1. Nb2TaHfC4 (space group R3m), P_C center (next to 3 Hf and 3 Nb), 1/16 substitution: r2SCAN length of lattice vector a 3.220 angstrom, cell parameter along the c axis 31.56 angstrom, doped-site bond distance d_avg, averaged over the 6 nearest neighbours 2.438 angstrom, volume change per atom 2.765 %
2. RhRuTi2 (space group Fm-3m), (110) facet, d_slab = 8.6 Å: r2SCAN average nearest-neighbor distance 2.576 angstrom, slab thickness between the outermost nuclei 6.679 angstrom, shortest interatomic distance 2.477 angstrom
3. Nb8B3C (space group C2/m): MACE-MPA-0 (machine-learned potential) aggregate shear-wave velocity VS 2.492 km/s, Debye temperature ΘD from the average sound velocity 344.9 K
4. Ni2PdMn (space group P4/mmm), V_Ni^0 center, 32 atoms per supercell: PBEsol mean radial shift ⟨Δr⟩ of the defect's first neighbours (negative if inward) -0.010 angstrom, maximum host-atom displacement Δr_max 0.057 angstrom
5. RhPtGe (space group F-43m): HSE06 (remark: doubtful: it includes the strain energy of another functional's geometry) enthalpy of formation -0.65 eV/atom
6. Al3SrSi (space group I4mm), V_Si^0 center, 45-atom cell, μi = μi(pure element): r2SCAN formation energy 1.02 eV
7. NiO (space group R-3m), Ca substituting for Ni, 1 in 14: r2SCAN total spin moment per cell 2 μ_B, largest atomic spin magnetic moment 1.569 μ_B
8. Al2Ag4Mg (space group R-3m), Sn_Mg center, 1/4 substitution: HSE06 density of states within about 0.4 eV of the Fermi energy 0.282 states/eV per atom
9. W4NbS8Se2 (space group Cm), V_S^0 center (site 1 of 8), 30 atoms per supercell: r2SCAN+rVV10 mean radial shift ⟨Δr⟩ of the defect's first neighbours (negative if inward) 0.023 angstrom, maximum host-atom displacement Δr_max 0.084 angstrom
10. Ti3Ru (space group Fm-3m), (110) surface, 6.6 Å film: r2SCAN average nearest-neighbor distance 2.649 angstrom, slab thickness between the outermost nuclei 4.865 angstrom, shortest interatomic distance 2.556 angstrom
11. ZnPt3Ti2 (space group C2/m), (100) facet, d_slab = 12.3 Å: PBEsol magnetic moment 0.02 μ_B/atom
12. zirconium monogermanide (space group Cmcm), (010) facet, d_slab = 15.1 Å: HSEsol+SOC (remark: doubtful: it includes the strain energy of another functional's geometry) surface energy 1.71 J/m2
13. CdCaRb2F6 (space group Fm-3m), He_i^0 center, 40 atoms per supercell: r2SCAN maximum host-atom displacement Δr_max 0.283 angstrom
14. SnTi3C (space group Cmcm), Sn_C^0 center, 30-atom cell, μi = μi(pure element): r2SCAN formation energy 6.74 eV
15. InAg4Au (space group C2/m), (100) facet, d_slab = 17.3 Å: PBEsol surface energy 1.06 J/m2
16. RhTeCl (space group C2/m), sheet, 3 layers: LDA ionization potential 5.41 eV